Calculations on Pt2RhSc4Zn (R-3m) with PET-MAD-S 1.6 (machine-learned potential) yield a lowest q = 0 optical phonon frequency ν_opt (minus sign if imaginary) of 61.70 1/cm.
Calculations on Hf2MnRh(110) surface (Fm-3m) (4.5 Å thin film) with hybrid DFT (HSE06) yield an electronic density of states near the Fermi level (within about 0.2 eV) of 0.582 states/eV per atom, an electron spin polarization in an energy window around EF of -26.35 % and a highest spin moment of any atom of 3.855 μ_B.
Calculations on Si incorporated on the Ga sublattice in Ca3GaO (Pm-3m) (on 1 of 7 sublattice sites) with hybrid DFT (HSE06) yield an electronic density of states near the Fermi level (within about 0.4 eV) of 0.387 states/eV per atom.
Calculations on Zn substituting for Si in chalcopyrite MgSiAs2 (I-42d) (1 in 10) with DFT (r2SCAN) yield a unit-cell parameter a of 5.930 Å, a cell parameter along the c axis of 10.70 Å, a mean dopant–neighbour distance over the 4 closest atoms of 2.443 Å and a relative change in mean atomic volume of 0.520 %.
Calculations on ReGe5N6O3 (P1) (middle pair) with r2SCAN+rVV10 (remark: doubtful: it includes the strain energy of another functional's geometry) yield a pair binding energy (negative = bound) of -0.269 eV.
Calculations on P incorporated on the Mg sublattice (site 1 of 2) in β-magnesium molybdate (C2/m) (x_P = 12.5%) with DFT (PBEsol) yield a net spin magnetisation per cell of 1 μ_B.
With hybrid DFT (HSE06), we obtain for a neutral Zn-on-Cd antisite defect in CdSe2Zn (I-42d) (32-atom cell, μi = μi(pure element)) an E_form of -0.11 eV.
With PBEsol+DMFT, we obtain for a neutral Ag-on-vanadium antisite defect in A-site-ordered perovskite AgCu3O12V4 (40-atom simulation cell) a max. long-lived d moment (PM state) of 0.630 μ_B and a maximum instantaneous local moment of a d shell of 1.522 μ_B.
With DFT (r2SCAN), we obtain for AgBi6Pt (R-3) a lowest q = 0 optical phonon frequency ν_opt (minus sign if imaginary) of 31.36 1/cm.
With DFT (PBEsol), we obtain for the (100) surface of CsVSSe2 (P-1) (10.9 Å film) a highest spin moment of any atom of 0.710 μ_B, an electronic density of states near the Fermi level (within about 0.2 eV) of 0.235 states/eV per atom and an electron spin polarization in an energy window around EF of -39.23 %.
With DFT (r2SCAN), we obtain for BaO8Ta5 (P4/m) an electronic density of states near the Fermi level (within about 0.4 eV) of 0.146 states/eV per atom.
Calculations on a neutral Ru vacancy defect in CoRhRu (I4mm) (27-atom simulation cell) with r2SCAN+rVV10 yield an electronic density of states near the Fermi level (within about 0.4 eV) of 1.138 states/eV per atom, an electron spin polarization in an energy window around EF of -7.88 % and a highest spin moment of any atom of 2.082 μ_B.
With hybrid DFT (HSE06), we obtain for GaPdSc (Pnma) (remark: doubtful: it includes the strain energy of another functional's geometry) a formation energy per atom of -1.00 eV per atom.
Calculations on Li incorporated on the Na sublattice (next to 4 As, 5 Na and 3 Tl) in AsNa2Tl (P21/m) (on 1 of 24 sublattice sites) with DFT (PBEsol) yield a ΔE_sub of -0.23 eV.
With hybrid DFT (HSE06), we obtain for the (100) surface of InAl4P5 (I-4) (13.1 Å film) a CBM depth below vacuum of 4.16 eV.
With HISS+SOC, we obtain for a sheet of β-As2Te3 (R-3m) (1 layer) a theoretical min. direct gap of 0.995 eV and an orientationally averaged effective hole mass (harmonic average) of 0.385 m0. As measured, bulk As2Te3 (C2/m) has a band gap of 1.0 eV (298 K).
Calculations on Cl6MnTlV (P312) with DFT (r2SCAN) (remark: doubtful: the run may have ended in a false, metastable or unconverged electronic or spin state) yield an electronic density of states near the Fermi level (within about 0.2 eV) of 0.589 states/eV per atom and an electron spin polarization in an energy window around EF of 100 %.
Calculations on PdS6Zr2 (P-1) with DFT (PBEsol) yield an atomic volume of 19.8 A^3/atom.
With DFT (PBEsol), we obtain for a (001) slab of Al2Au2Cu3 (film thickness ~13 Å, plane indexed on the ordered lattice, In replacing the outermost Al atoms) a work function φ of 4.23 eV.
With DFT (r2SCAN), we obtain for BaSrPBr (R3m) a unit-cell parameter a of 4.578 Å and a cell parameter along the c axis of 22.95 Å.
With DFT (PBEsol), we obtain for RuC2 (Pmmn) a density of 7.509 g/cm^3, an average nearest-neighbor distance ⟨dNN⟩ of 1.686 Å and a mean bond length at the C site for 3-fold coordination of 1.477 Å.
Calculations on Cs2SrCdAs2 (P-4m2) with DFT (PBEsol) yield a theoretical maximum gap around the Fermi energy of 0.670 eV and a theoretical E_LUMO − E_HOMO of 0.670 eV.
Calculations on Ag8Au2In (C2/m) with TM yield an electronic density of states near the Fermi level (within about 0.4 eV) of 0.274 states/eV per atom.
With hybrid DFT (HSE06), we obtain for PdTa4(001) surface (Fmmm) (11.1 Å thin film) an electronic density of states near the Fermi level (within about 0.2 eV) of 0.803 states/eV per atom.